Simulation summary

tetragonal Se1 Si2 Te1 Zr2 (P4mm, tetragonal) by LDA+SOC => density of states within about 0.2 eV of the Fermi level 0.092 states/eV per atom